Calculated properties

At the rSCAN level, magnesium metastannate (MgSnO$_3$) (C2/m, no. 12) shows a calculated E$_{gap}$ of 2.5 eV. When MgSnO3 (phase not stated) is measured, the optical gap is 3.38 eV (film, direct allowed, spray-deposited from 1:1 Mg:Sn solution, annealed at 500 C, Tauc plot).